* bare Nb(110) substrate, ordered monolayer of the carboxylic acid C13H26O2 (R-COOH → RCOO* + ½ H2, R = dodecyl), 4.34 molecules per square nanometre, with 1 in the computational cell: rev-vdW-DF2 (remark: this kind of calculation missed its lab check; such tilts were far too large; a carboxylate has bent over, and binds through its carbon too) tilt of the tails from the surface normal 38 degrees
* bare ZrN(100), ordered monolayer of the amine C8H19N (R-NH2 → RNH2*, R = octyl), 4.77 molecules per nm², 1 per cell: rev-vdW-DF2 (remark: this kind of calculation missed its lab check; such tilts were far too large) tilt of the tails from the surface normal 27 degrees
* bare Al(111), ordered monolayer of the thiol C12H23F3S (R-SH → RS* + ½ H2, R = 12,12,12-trifluorododecyl), 3.63 molecules per nm², 1 per cell: rev-vdW-DF2 (remark: this kind of calculation missed its lab check; such tilts were far too large) tilt of the tails from the surface normal 48 degrees
* bare Ni(111) substrate, ordered monolayer of the alcohol C10H5F17O (R-OH → RO* + ½ H2, R = 1H,1H,2H,2H-perfluorodecyl), 2.75 molecules per square nanometre, with 1 in the computational cell: rev-vdW-DF2 (remark: this kind of calculation missed its lab check; such tilts were far too large) tilt of the tails from the surface normal 46 degrees
* bare rutile SnO2(110), ordered monolayer of the carboxylic acid C12H24O3 (R-COOH → RCOO* + H*, R = 11-hydroxyundecyl, H* on a surface anion), 2.33 molecules per nm², 1 per cell: rev-vdW-DF2 (remark: this kind of calculation missed its lab check; sensitive to the slab's thickness; such tilts were far too large) tilt of the tails from the surface normal 67 degrees
* bare Pt(111) substrate, ordered monolayer of the sulfonic acid C4H10O3S (R-SO3H → RSO3* + ½ H2, R = butyl), 3.75 molecules per square nanometre, with 1 in the computational cell: rev-vdW-DF2 (remark: this kind of calculation missed its lab check; such tilts were far too large) tilt of the tails from the surface normal 42 degrees
* bare Ti(0001) substrate, ordered monolayer of the phosphonic acid C10H6F17O3P (R-PO(OH)2 → RPO3H* + ½ H2, R = 1H,1H,2H,2H-perfluorodecyl), 3.37 molecules per square nanometre, with 1 in the computational cell: rev-vdW-DF2 (remark: this kind of calculation missed its lab check; r2SCAN+rVV10's magnetism here may be an artefact; such tilts were far too large; a packing with broken molecules is lower, so the layer may not last; without spin, though the layer may be magnetic) tilt of the tails from the surface normal 34 degrees
* bare Mo(110), ordered monolayer of the alcohol C4H10O (R-OH → RO* + ½ H2, R = butyl), 3.58 molecules per nm², 1 per cell: rev-vdW-DF2 (remark: this kind of calculation missed its lab check; such tilts were far too large) tilt of the tails from the surface normal 61 degrees